We ran PBEsol ΔSCF on r2SCAN+rVV10 geometries on an O atom (bonded to C, and to Si of the surface) of intact adsorbed CF3COOH on bare Si(100) in the p(2×2) buckled-dimer reconstruction (adsorbed at an areal density of 0.85/nm²) (remark: at best metastable, as a reacted form is lower) and found that its EB(O 1s) (adsorbate-free surface E_vac = 0, calibrated to one experimental line) is 536.62 eV.
We ran HSE06 ΔSCF on r2SCAN+rVV10 geometries on an O atom (bonded to H and C, and to Si of the surface) of intact adsorbed MeOH on dehydrated a-SiO2 (strained, exposed Si sites, 1.4 free OH nm⁻²) (adsorbed at an areal density of 0.69/nm²) (remark: its lab check passed, but had no case like this; one small patch, and a learned potential made the glass; the surface is metastable, as it has a lower form) and found that its EB(O 1s) (adsorbate-free surface E_vac = 0, calibrated to one experimental line) is 541.54 eV and its ΔBE(O 1s) vs. the substrate peak is 3.38 eV.
We ran r2SCAN ΔSCF on an O atom (bonded to 2 Al at 1.84 to 1.85 Å and 1 W at 2.17 Å; 3.1 Å from the defect's centre; 2.2 Å into the amorphous Al2O3 from the electrode's outer plane) at Al on W's site (in the electrode's outer plane) in a stack of amorphous Al2O3 between W(110) electrodes with 6.2 more O per nm² (remark: atoms' shifts narrowly missed their lab check; one small model of the interface; the stack has a lower, rebuilt form; includes a wider rearrangement of the stack; the oxide's binding energies are probably too high) and found that its oxygen 1s photoelectron binding energy Eb below the Fermi level, calibrated to one experimental reference line is 530.54 eV.
We ran r2SCAN ΔSCF on r2SCAN+rVV10 geometries on an O atom (in C4H13HfN2O; bonded to H and Hf) of the adsorbed product of the step O-Hf(NMe2)3* + H2O → O-Hf(NMe2)2(OH)* + HNMe2 (earlier: Hf(NMe2)4 binds at O-H and loses NMe2 as HNMe2) on hydroxylated monoclinic HfO2(-111), with 2.3 terminal OH and 2.3 bridging OH per nm² (coverage 0.76 per nm²) (remark: its lab check passed, but had no case like this; the product may have lower forms) and found that its EB(O 1s) (adsorbate-free surface E_vac = 0, calibrated to one experimental line) is 536.71 eV, its ΔBE(O 1s) vs. the substrate peak is 1.50 eV, its initial-state O 1s chemical shift referenced to the substrate signal is 0.13 eV and its relaxation contribution to the O 1s chemical shift with respect to the substrate peak is 1.37 eV.
We ran RPBE ΔSCF on r2SCAN+rVV10 geometries on an O atom (in Cl3MoO; bonded to Mo, and to 3 Co of the surface) of the adsorbed product of the step MoOCl4 → MoOCl3* + Cl* on adsorbate-free Co (0001) facet (adsorbed at an areal density of 1.19/nm²) (remark: its lab check passed, but had no case like this; the product may have lower forms) and found that its binding energy of the O 1s photoemission line (zero at the Fermi level, calibrated using one measured line) is 530.36 eV.
We ran PBEsol ΔSCF on r2SCAN+rVV10 geometries on an O atom (in C2H7InNO; bonded to H and In; accepting an H bond from O, donating an H bond to O) of the adsorbed product of the step O-In(NMe2)2* + H2O → O-In(NMe2)(OH)* + HNMe2 (earlier: In(NMe2)3 monomer binds at O-H and loses NMe2 as HNMe2) on OH-terminated amorphous InGaZnO4 (6.9 OH nm⁻²) (adsorbed at an areal density of 0.86/nm²) (remark: its lab check passed, but had no case like this; one small patch, and a learned potential made the glass; the surface is metastable, as it has a lower form; the product may have lower forms) and found that its EB(O 1s) (adsorbate-free surface E_vac = 0, calibrated to one experimental line) is 536.27 eV and its ΔBE(O 1s) vs. the substrate peak is 1.63 eV.
We ran RPBE ΔSCF on r2SCAN+rVV10 geometries on an O atom (in CO; bonded to C) of reacted tricarbonyl(2,3-dimethylbutadiene)ruthenium (split into C8H10O2Ru (on Al and Ru) and CO (on Ru)) on clean RuAl(110) (adsorbed at an areal density of 1.00/nm²) (remark: its lab check passed, but had no case like this; other products may be lower) and found that its binding energy of the O 1s photoemission line (zero at the Fermi level, calibrated using one measured line) is 530.69 eV.
We ran r2SCAN ΔSCF on r2SCAN+rVV10 geometries on a surface O atom (bonded to 2 Al, and to Al of the adsorbate; accepting an H bond from O; level with the adsorbate-free surface's top heavy atom) beside the adsorbed product of the step O-AlMe2* + O3 → O-AlMe(CH2-OOOH)* (earlier: AlMe3 monomer binds at O-H and loses Me as CH4) on hydroxyl-covered (0001) face of alpha-Al2O3 bearing 15.3 bridged OH groups per square nanometre (adsorbed at an areal density of 0.73/nm²) (remark: its lab check passed, but had no case like this; the product may have lower forms) and found that its EB(O 1s) (adsorbate-free surface E_vac = 0, calibrated to one experimental line) is 533.92 eV, its ΔBE(O 1s) vs. the substrate peak is -0.32 eV, its initial-state O 1s chemical shift referenced to the substrate signal is -0.61 eV and its relaxation contribution to the O 1s chemical shift with respect to the substrate peak is 0.29 eV.
When an O atom (in C8H10ORu; bonded to C, and to Ru of the surface) of reacted RuCpEt(CO)2 (split into C8H10ORu (on Ru) and CO (on Ru)) on adsorbate-free Ru (0001) facet (adsorbed at an areal density of 0.99/nm²) is calculated with PBEsol ΔSCF on r2SCAN+rVV10 geometries (remark: its lab check passed, but had no case like this; other products may be lower), the binding energy of the O 1s photoemission line (zero at the Fermi level, calibrated using one measured line) is 531.46 eV.
When a surface O atom (bonded to H and 2 Ta; 1.8 Å below the surface's top heavy atom; one of 2 alike) of amorphous Ta2O5 with 4.7 OH per nm² is calculated with HSE06 ΔSCF on r2SCAN+rVV10 geometries (remark: its lab check passed, but had no case like this; one small patch, and a learned potential made the glass; the surface is metastable, as it has a lower form), the O 1s binding energy (referenced to the vacuum level, calibrated to one measured line) is 537.01 eV and the ΔBE(O 1s) vs. the substrate peak is 1.70 eV.
When an O atom (bonded to 4 Hf at 2.12 to 2.25 Å; 5.2 Å into the amorphous HfO2 from the electrode's outer plane) in a stack of amorphous HfO2 between Pt(111) electrodes is calculated with LAK ΔSCF on r2SCAN geometries (remark: atoms' shifts narrowly missed their lab check; one small model of the interface; the stack has a lower, rebuilt form; the oxide's binding energies are probably too high), the oxygen 1s photoelectron binding energy Eb below the Fermi level, calibrated to one experimental reference line is 529.28 eV.
We ran r2SCAN ΔSCF on r2SCAN+rVV10 geometries on an O atom (in OH; bonded to H, and to 3 Mo of the surface) of the adsorbed product of the step H2O → OH* + H* (H2O dissociates at a bond to H) on Mo(110), with half a layer of O in threefold hollows (2×1) (coverage 0.89 per nm²) (remark: the product may have lower forms) and found that its binding energy of the O 1s photoemission line (zero at the Fermi level, calibrated using one measured line) is 532.12 eV.